DFT results

crystal; space group; system; experimental value; functional; result
Mg₁₇Ni₈Al₈SiO₁₇; P4/mmm, No. 123; double counting: following, bands: pbesol, kelvin: 600; -; PBEsol+DMFT at 600 K, paramagnetic; "energy gap from paramagnetic DMFT 0.0 eV; mass enhancement m*/m from DFT+DMFT 1.05; Sommerfeld coefficient γ per formula unit from DMFT 12.3 mJ/(mol K²); largest long-time local moment (z component, paramagnetic DMFT) 0.01 μ_B; largest instantaneous local magnetic moment along one axis from DMFT 0.84 μ_B"
BeVS₃; C222₁, No. 20; double counting: following, bands: pbesol, kelvin: 600; -; PBEsol+DMFT at 600 K, paramagnetic; "energy gap from paramagnetic DMFT 0.4 eV; largest long-time local moment (z component, paramagnetic DMFT) 1.20 μ_B; largest instantaneous local magnetic moment along one axis from DMFT 1.92 μ_B"
MoMn₃Ga₂C₂; P3m1, No. 156; double counting: fixed, bands: r2scan, kelvin: 600; -; r2SCAN+DMFT at 600 K with a fixed double counting, paramagnetic; "energy gap from paramagnetic DMFT 0.0 eV; largest long-time local moment (z component, paramagnetic DMFT) 1.74 μ_B; largest instantaneous local magnetic moment along one axis from DMFT 2.50 μ_B"
NiAlO₂; P2₁/m, No. 11; u: 11.0, double counting: following, bands: r2scan, kelvin: 600; -; r2SCAN+DMFT at 600 K with U = 11 eV, paramagnetic; "energy gap from paramagnetic DMFT 0.0 eV; largest long-time local moment (z component, paramagnetic DMFT) 0.62 μ_B; largest instantaneous local magnetic moment along one axis from DMFT 1.01 μ_B"
TaNb2; I4/mmm; -; -; r2SCAN+DMFT at 600 K with a fixed double counting, paramagnetic; "energy gap from paramagnetic DMFT 0.0 eV; mass enhancement m*/m from DFT+DMFT 1.10; Sommerfeld coefficient γ per formula unit from DMFT 9.5 mJ/(mol K²); largest instantaneous local magnetic moment along one axis from DMFT 1.72 μ_B; largest long-time local moment (z component, paramagnetic DMFT) 0.10 μ_B"
Zr₂Nb₆Mn₉Be₂; P-6m2, No. 187; double counting: fixed, bands: pbesol, kelvin: 600; -; PBEsol+DMFT at 600 K with a fixed double counting, paramagnetic; "energy gap from paramagnetic DMFT 0.0 eV; mass enhancement m*/m from DFT+DMFT 2.21; Sommerfeld coefficient γ per formula unit from DMFT 124.4 mJ/(mol K²); largest long-time local moment (z component, paramagnetic DMFT) 1.35 μ_B; largest instantaneous local magnetic moment along one axis from DMFT 2.47 μ_B"
LiSr₄CuNi₂N₄; Cmmm, No. 65; double counting: fixed, bands: pbesol, kelvin: 600; -; PBEsol+DMFT at 600 K with a fixed double counting, paramagnetic; "energy gap from paramagnetic DMFT 0.5 eV; largest long-time local moment (z component, paramagnetic DMFT) 0.87 μ_B; largest instantaneous local magnetic moment along one axis from DMFT 1.11 μ_B"
MnRu₃Si₆; P-4c2, No. 116; double counting: fixed, bands: pbesol, kelvin: 600; -; PBEsol+DMFT at 600 K with a fixed double counting, paramagnetic; "energy gap from paramagnetic DMFT 0.0 eV; mass enhancement m*/m from DFT+DMFT 1.70; Sommerfeld coefficient γ per formula unit from DMFT 39.4 mJ/(mol K²); largest long-time local moment (z component, paramagnetic DMFT) 0.86 μ_B; largest instantaneous local magnetic moment along one axis from DMFT 1.99 μ_B"
RbFe₄Sb₁₂; Im-3, No. 204; double counting: fixed, bands: pbesol, kelvin: 600; -; PBEsol+DMFT at 600 K with a fixed double counting, paramagnetic; "energy gap from paramagnetic DMFT 0.0 eV; mass enhancement m*/m from DFT+DMFT 1.80; Sommerfeld coefficient γ per formula unit from DMFT 138.3 mJ/(mol K²); largest long-time local moment (z component, paramagnetic DMFT) 0.89 μ_B; largest instantaneous local magnetic moment along one axis from DMFT 1.83 μ_B"
chromium(II) sulfide (CrS); P4₂/mmc, No. 131; double counting: following, kelvin: 600; -; PBEsol+DMFT at 600 K, paramagnetic; "energy gap from paramagnetic DMFT 1.3 eV; largest long-time local moment (z component, paramagnetic DMFT) 4.00 μ_B; largest instantaneous local magnetic moment along one axis from DMFT 4.10 μ_B"
Co₃Ni; P6₃/mmc, No. 194; double counting: fixed, bands: r2scan, kelvin: 600; -; r2SCAN+DMFT at 600 K with a fixed double counting, paramagnetic; "energy gap from paramagnetic DMFT 0.0 eV; largest long-time local moment (z component, paramagnetic DMFT) 0.76 μ_B; largest instantaneous local magnetic moment along one axis from DMFT 1.58 μ_B"
Cu₃NiAl₄Se₈; P-4, No. 81; double counting: fixed, bands: pbesol, kelvin: 600; -; PBEsol+DMFT at 600 K with a fixed double counting, paramagnetic; "energy gap from paramagnetic DMFT 1.5 eV; largest long-time local moment (z component, paramagnetic DMFT) 0.94 μ_B; largest instantaneous local magnetic moment along one axis from DMFT 1.03 μ_B"
Fe2AlC; P63/mmc; double counting: fixed, bands: pbesol, kelvin: 600; -; PBEsol+DMFT at 600 K with a fixed double counting, paramagnetic; "energy gap from paramagnetic DMFT 0.0 eV; mass enhancement m*/m from DFT+DMFT 2.20; Sommerfeld coefficient γ per formula unit from DMFT 23.8 mJ/(mol K²); largest long-time local moment (z component, paramagnetic DMFT) 0.70 μ_B; largest instantaneous local magnetic moment along one axis from DMFT 1.84 μ_B"
Co₃Mo₈N₁₂; P-31m, No. 162; double counting: fixed, bands: r2scan, kelvin: 600; -; r2SCAN+DMFT at 600 K with a fixed double counting, paramagnetic; "energy gap from paramagnetic DMFT 0.0 eV; largest long-time local moment (z component, paramagnetic DMFT) 0.89 μ_B; largest instantaneous local magnetic moment along one axis from DMFT 1.67 μ_B"
YCr2Fe2Al8; Fmmm; double counting: fixed, bands: pbesol, kelvin: 600; -; PBEsol+DMFT at 600 K with a fixed double counting, paramagnetic; "energy gap from paramagnetic DMFT 0.0 eV; mass enhancement m*/m from DFT+DMFT 2.60; Sommerfeld coefficient γ per formula unit from DMFT 111.8 mJ/(mol K²); DMFT local moment m_loc on long timescales 1.54 μ_B; equal-time local moment from DMFT 2.5 μ_B"
Zr₆MnRu₃Al₂O₂; R-3m, No. 166; double counting: fixed, bands: pbesol, kelvin: 600; -; PBEsol+DMFT at 600 K with a fixed double counting, paramagnetic; "energy gap from paramagnetic DMFT 0.0 eV; mass enhancement m*/m from DFT+DMFT 1.38; Sommerfeld coefficient γ per formula unit from DMFT 33.6 mJ/(mol K²); largest long-time local moment (z component, paramagnetic DMFT) 1.19 μ_B; largest instantaneous local magnetic moment along one axis from DMFT 2.39 μ_B"
NiZn₃; Pm-3m, No. 221; -; -; PBEsol+DMFT at 600 K with a fixed double counting, paramagnetic; "energy gap from paramagnetic DMFT 0.0 eV; mass enhancement m*/m from DFT+DMFT 1.16; Sommerfeld coefficient γ per formula unit from DMFT 3.6 mJ/(mol K²); largest instantaneous local magnetic moment along one axis from DMFT 0.88 μ_B; largest long-time local moment (z component, paramagnetic DMFT) 0.04 μ_B"
AcCo₂Ni₃; Pmma, No. 51; double counting: fixed, bands: r2scan, kelvin: 600; -; r2SCAN+DMFT at 600 K with a fixed double counting, paramagnetic; "energy gap from paramagnetic DMFT 0.0 eV; largest long-time local moment (z component, paramagnetic DMFT) 0.77 μ_B; largest instantaneous local magnetic moment along one axis from DMFT 1.53 μ_B"
Fe5Ga2Al; I4/mmm; -; -; PBEsol+DMFT at 600 K with a fixed double counting, paramagnetic; "energy gap from paramagnetic DMFT 0.0 eV; largest instantaneous local magnetic moment along one axis from DMFT 2.58 μ_B; largest long-time local moment (z component, paramagnetic DMFT) 2.27 μ_B"
Cr3Ni3C; Fd-3m; u: 4.7, double counting: fixed, bands: pbesol, kelvin: 600; -; PBEsol+DMFT at 600 K with U = 4.7 eV and a fixed double counting, paramagnetic; "energy gap from paramagnetic DMFT 0.0 eV; mass enhancement m*/m from DFT+DMFT 2.17; Sommerfeld coefficient γ per formula unit from DMFT 72.2 mJ/(mol K²); largest long-time local moment (z component, paramagnetic DMFT) 1.41 μ_B; largest instantaneous local magnetic moment along one axis from DMFT 2.45 μ_B"
HfMnP; Pnma; double counting: fixed, bands: r2scan, kelvin: 600; -; r2SCAN+DMFT at 600 K with a fixed double counting, paramagnetic; "energy gap from paramagnetic DMFT 0.0 eV; largest long-time local moment (z component, paramagnetic DMFT) 1.50 μ_B; largest instantaneous local magnetic moment along one axis from DMFT 2.34 μ_B"
Mn₂GeC; P6₃/mmc, No. 194; double counting: fixed, bands: r2scan, kelvin: 600; -; r2SCAN+DMFT at 600 K with a fixed double counting, paramagnetic; "energy gap from paramagnetic DMFT 0.0 eV; DMFT local moment m_loc on long timescales 1.30 μ_B; equal-time local moment from DMFT 2.29 μ_B"
Co6PtAl; R-3m; double counting: fixed, bands: r2scan, kelvin: 600; -; r2SCAN+DMFT at 600 K with a fixed double counting, paramagnetic; energy gap from paramagnetic DMFT 0.0 eV
Cr2GeC MAX phase; P63/mmc; double counting: fixed, bands: r2scan, kelvin: 600; Cr2GeC (Cr2AlC type, P63/mmc): band gap = 0 eV (a metal, no gap); r2SCAN+DMFT at 600 K with a fixed double counting, paramagnetic; "energy gap from paramagnetic DMFT 0.0 eV; largest long-time local moment (z component, paramagnetic DMFT) 0.56 μ_B; largest instantaneous local magnetic moment along one axis from DMFT 2.04 μ_B"